Simulation summary

transition-state theory on ωB97M-V//r²SCAN+rVV10 run on amorphous SiO2 with 4.1 OH per 100 Å² of surface, SiHCl3 adsorbed, in-plane cell area 1.45 nm² (remark: not checked against measurements; one patch of a glass that a learned potential made; the slab has a lower form) finished: Arrhenius parameter Ea of molecular desorption at 250 °C = 0.56 eV, log10 of the first-order rate constant for molecular desorption in s⁻¹ at 150 °C = 9.3, log10 of the first-order rate constant for molecular desorption in s⁻¹ at 250 °C = 10.6, log10 of the first-order rate constant for molecular desorption in s⁻¹ at 350 °C = 11.4, log10 of the first-order rate constant for molecular desorption in s⁻¹ at 450 °C = 12.0
transition-state theory on optB88-vdW//r²SCAN+rVV10 run on amorphous Si3N4, surface groups: 4.3 NH2/nm² + 4.3 NH/nm², tricarbonyl(trimethylenemethane)ruthenium adsorbed on a full inhibitor layer of methanesulfonic acid (bound by MeSO3H + NH2* → CH3SO3* + NH3; 3.4 per nm²), less one molecule per cell,, in-plane cell area 1.16 nm² (remark: not checked against measurements; one patch of a glass that a learned potential made; the slab has a lower form; with estimated vibrations) finished: Arrhenius parameter Ea of molecular desorption at 250 °C = 0.73 eV, log10 of the first-order rate constant for molecular desorption in s⁻¹ at 150 °C = 8.9, log10 of the first-order rate constant for molecular desorption in s⁻¹ at 250 °C = 10.5, log10 of the first-order rate constant for molecular desorption in s⁻¹ at 350 °C = 11.7